Calculated properties

Within Boltzmann equation in r²SCAN, Na2LaAg(BO3)2 [P21/c] is found to have a mean fractional phonon linewidth ⟨Γ/ω⟩ at T = 300 K from r²SCAN of 10.0 %.
KGaO₂ (potassium metagallate) [Pbca] (temperature: 300) was studied in Boltzmann equation in r²SCAN, where its mean fractional phonon linewidth ⟨Γ/ω⟩ at T = 300 K from r²SCAN equals 6.5 %.
CdTeO3 [Pbca] (temperature: 300) was studied in Boltzmann equation in r²SCAN, where its mean fractional phonon linewidth ⟨Γ/ω⟩ at T = 300 K from r²SCAN equals 3.9 % and its off-diagonal share of κ_lat at 300 K with the r2SCAN meta-GGA equals 32 %.
Within Boltzmann equation in r²SCAN, VLu₃O₇ [C2/m] (temperature: 300) is found to have a mean fractional phonon linewidth ⟨Γ/ω⟩ at T = 300 K from r²SCAN of 2.8 % and a coherence fraction κC/(κP + κC) at 300 K from r2SCAN BTE calculations of 29.11 %.
CuFeSe₂ (copper iron selenide) [P-4m2] (temperature: 300) was studied in Boltzmann equation in r²SCAN, where its mean fractional phonon linewidth ⟨Γ/ω⟩ at T = 300 K from r²SCAN equals 2.0 % and its coherence fraction κC/(κP + κC) at 300 K from r2SCAN BTE calculations equals 1.00 %.
Within Boltzmann equation in r²SCAN, Tl2In2(PO4)2(SO4) [P212121] (temperature: 300) is found to have a mean fractional phonon linewidth ⟨Γ/ω⟩ at T = 300 K from r²SCAN of 24.5 %.
LiMgTa2S4Cl [P-6c2] (temperature: 300) was studied in Boltzmann equation in r²SCAN, where its mean fractional phonon linewidth ⟨Γ/ω⟩ at T = 300 K from r²SCAN equals 2.0 %.
Tb₂O₇Se₂ [P4₂/ncm] (temperature: 300) was studied in Boltzmann equation in r²SCAN, where its mean fractional phonon linewidth ⟨Γ/ω⟩ at T = 300 K from r²SCAN equals 1.8 % and its off-diagonal share of κ_lat at 300 K with the r2SCAN meta-GGA equals 13 %.